Computed values

Q: What does ωB97X-D3(BJ) give for gaseous Ni(CO)4⁻ (doublet, anion of: tetracarbonylnickel) (remark: the ion is at best metastable)?
A: The shortest centre–ligand Ni–C bond distance is 1.779 angstrom, the maximum Ni–C distance (central atom to ligand) is 2.117 angstrom, the smallest ∠(C–Ni–C) is 97 deg and the maximum C–Ni–C valence angle is 117 deg.

Q: What does ωB97X-D3(BJ) give for gaseous Ni(CO)2(py)⁺ (doublet, cation of: dicarbonyl(pyridine)nickel)?
A: The shortest centre–ligand Ni–C bond distance is 1.919 angstrom, the maximum Ni–C distance (central atom to ligand) is 1.942 angstrom, the r(Ni-N) is 1.967 angstrom, the θ_C-Ni-C is 102 deg, the smallest carbon–nickel–nitrogen angle is 106 deg and the largest C–Ni–N bond angle is 152 deg.

Q: What does ωB97X-D3(BJ) give for gaseous Ni(CO)(CNMe)⁻ (doublet, anion of: carbonyl(methyl isocyanide)nickel)?
A: The shortest centre–ligand Ni–C bond distance is 1.709 angstrom, the maximum Ni–C distance (central atom to ligand) is 1.832 angstrom and the θ_C-Ni-C is 180 deg.